DFT results

HSE03 run on tetragonal YC2 (I4/mmm) finished: density of states within about 0.2 eV of the Fermi level = 0.226 states/eV per atom, mean Fermi velocity = 10.30 10⁵ m/s
DFT-PBEsol run on Au2AgZn (P4/mmm), under 12 GPa pressure finished: density of states within about 0.2 eV of the Fermi level = 0.262 states/eV per atom, mean Fermi velocity = 10.70 10⁵ m/s
WC run on SrAgSi3 (I4mm) finished: density of states within about 0.2 eV of the Fermi level = 0.232 states/eV per atom
DFT-HSE06 run on Ti5MoCo4 (P4/mmm), under biaxial strain of +0.75% in the (110) plane finished: density of states within about 0.2 eV of the Fermi level = 0.674 states/eV per atom, energy relative to the unstrained cell = 1.275 meV/atom, mean in-plane stress, positive in tension = 2.012 GPa